Task: estimate the rev-vdW-DF2//r2SCAN+rVV10 result for the reaction Hf(NMe2)3* + F* → Hf vacancy + HfF(NMe2)3(g) at a top Hf atom (originally bonded to 6 F) on amorphous HfF4 (a-HfF4) (lateral cell area of 1.39 nm²) (remark: not checked against measurements; a state may be metastable; one site of one small amorphous model).
Answer: energy required for desorption of the etch product 2.49 eV

Task: estimate the ωB97X-D3(BJ) result for the gas-phase reaction Hf(CH3O)(MeCp)2(CH3) + SiH(NH2)3 → HfH(CH3O)(MeCp)(CH3) + Si(NH2)3(cyclo[C(CH3)CHCHCHCH]) (second reactant: a molecular model of a hydride on nitride; surface modeled: silicon nitride) (remark: another of the model's groups binds in the highest saddle, which may lie too low).
Answer: activation entropy ΔS‡ at 298 K and 1 bar for the singlet pathway from isolated reactants -214.7 J/(mol K) and ZPE(TS) − ΣZPE(isolated reactants) for the singlet path 7.0 kJ mol⁻¹

Q: What does HSE06-D3(BJ) on r2SCAN+rVV10 geometries give for one H atom on free-standing monolayer h-BN with a six-atom hole (one ring) whose 6 rim atoms each carry one H (remark: barely checked against measurements)?
A: The binding energy E_b at the lowest-energy site (with respect to the isolated atom, positive for binding) is 0.29 eV, the energy relative to ½ H2, at its deepest site is 1.97 eV and the deepest-site energy with respect to the adsorbed atom on the undefected layer is -0.26 eV.

Task: estimate the HSE06 on r2SCAN geometries result for an O atom (bonded to 2 Ga and 2 Zn; 3.68 Å from the defect) at interstitial H (charge -1; as a hydroxyl; nearest metals Ga at 2.3 Å, Ga at 2.6 Å, Ga at 2.7 Å, Zn at 3.0 Å and Ga at 3.2 Å) in a-GaZnO (Ga:Zn = 5:1) (remark: such values missed their lab check; a learned potential made the glass; metals trap two of the electrons; includes a lasting rearrangement of the glass).
Answer: oxygen-17 quadrupolar coupling C_Q -3.23 MHz

Q: What does r2SCAN+rVV10 give for Ir_4 adsorbed on Cl-covered α-cristobalite SiO2(101) (4.9 Cl/nm²) (lowest total energy among the structures sampled, no cluster-surface reaction) (remark: this method missed its lab check; a much lower form may have been missed; rests on an intact structure that is metastable against reacting with the surface; the flat form may be barely stable, or a saddle; the heaped form may be barely stable, or a saddle)?
A: The −E_form per atom of the adsorbed cluster, relative to isolated adatoms (positive = stable) is 2.13 eV, the single-atom removal energy, referenced to an isolated adatom on the surface is 3.42 eV, the per-atom energy with the bulk metal as zero is 3.85 eV and the average binding energy per atom of the supported cluster, free-atom reference (positive = bound) is 3.73 eV.

Q: What does LAK with a full core hole on r2SCAN geometries give for an O atom (neighbours Zn at 1.89 Å (which has 4 O), In at 2.04 Å (4 O), In at 2.20 Å (6 O)) in amorphous In-Ga-Zn oxide (In:Ga:Zn = 2:3:1) (defect-free, quenched sample 3, 1 eV broadening, energy scale calibrated to ZnO's measured peak) (remark: not checked against measurements; a learned potential made the glass)?
A: The O K-edge absorption cross section at the 1st of 3 peaks is 0.80 Mb, the σ_peak (O K-edge, 2nd of 3 peaks) is 0.58 Mb and the oxygen K-edge X-ray absorption cross section at peak 3 of 3 is 0.62 Mb.

Task: estimate the r2SCAN result for an O atom (bonded to 2 Ga and 1 Zn; 3.93 Å from the defect) at an O vacancy (charge 0; the missing O was bonded to 1 Ga and 3 Zn; nearest metals Zn at 1.6 Å, Zn at 1.6 Å, Zn at 1.9 Å, Ga at 2.2 Å and Ga at 3.2 Å) in a-GaZnO (Ga:Zn = 1:1) (remark: such values missed their lab check; a learned potential made the glass; the sign means little, as η is near 1).
Answer: oxygen-17 quadrupolar coupling C_Q -4.31 MHz and asymmetry parameter η of the electric field gradient tensor 0.97

Task: estimate the rev-vdW-DF2 result for the reaction RuCl2(CO)3* → RuCl2(CO)2* + CO* on Ru/Si-terminated CsCl-type RuSi(110) precovered with 10.3 H per nm² (simulation cell of 0.97 nm² in the surface plane).
Answer: length of the breaking Ru-C bond in the transition state 2.84 angstrom, absolute value of the transition-state imaginary frequency, frozen slab 15 cm-1, q_Bader(ads) at the TS -0.93 e and ΔE_ZPE‡ for the forward reaction 0.01 eV

Q: What does r2SCAN give for an O atom (bonded to 2 In and 1 Zn; 3.20 Å from the defect) at an O vacancy with one H 2.3 Å away (charge -1; as H on metal; the missing O was bonded to 1 In and 3 Zn; the metals nearest to the vacant site are In at 1.5 Å, Zn at 1.7 Å, Zn at 1.9 Å, Zn at 2.4 Å and Zn at 3.4 Å) in a-InZnO (In:Zn = 1:1) (remark: such values missed their lab check; a learned potential made the glass; it may ionize in a larger cell; metals trap two of the electrons, and in HSE06 such forms are almost never as stable as charge +1)?
A: The oxygen-17 quadrupolar coupling C_Q is 3.67 MHz and the asymmetry parameter η of the electric field gradient tensor is 0.42.

Q: What does r2SCAN give for Ir migration by the vacancy mechanism in TiSi2 in Cmcm (on Si's site, paired with a vacancy of Si, axes a < c < b, rich limits set by the pure elements or spontaneous vacancies, ignoring other compounds) (remark: this method missed its lab check; diffusion in real samples may be far faster)?
A: The Q with thermal equilibrium vacancies (Ti-rich limit) is 1.45 eV and the Q with thermal equilibrium vacancies (Si-rich limit) is 2.15 eV.

Task: estimate the rev-vdW-DF2 result for an ordered monolayer of the alcohol C8H18O (R-OH → RO* + H*, R = octyl, H* on a surface anion) on clean (-111) surface of monoclinic ZrO2 (4.51 molecules/nm², 2 per cell) (remark: not checked against measurements; protons moved, so the layer isn't quite the equation's product).
Answer: monolayer formation energy per molecule from the uncoated substrate and the vapor (negative values favorable) -1.81 eV and area-normalized reaction energy with respect to the uncoated substrate and the vapor (negative values favorable) -8.2 eV/nm²

Task: estimate the r2SCAN result for an O atom (bonded to 4 In; 3.16 Å from the defect) at an O vacancy with one H 3.7 Å away (charge -1; as H on metal; the missing O was bonded to 1 In and 2 Zn; the metals nearest to the vacant site are Zn at 1.7 Å, In at 1.8 Å, Zn at 1.8 Å, Zn at 3.0 Å and In at 3.4 Å) in a-InZnO (In:Zn = 2:1) (remark: not checked against measurements; a learned potential made the glass; it may ionize in a larger cell; metals trap two of the electrons, and in HSE06 such forms are almost never as stable as charge +1; without the cell's charged background, about 0.2 eV higher per unit of positive charge; with the core hole its sign may differ).
Answer: ΔE_B(O 1s, initial state) with respect to the pristine-film O average 0.11 eV and initial-state O 1s core-level shift (CLS) from the same atom's binding energy in the pristine structure -0.12 eV